First-principles data

rVV10 gives CdI2-type SiS2 [P-3m1] a total energy with respect to the P6322 structure of -173.3 meV per atom.